Formula, Symmetry, Theory, Theoretical energy gap [eV]
As₂Sb₂Se₃Te₃, "P2/m, monoclinic", rVV10, 0.00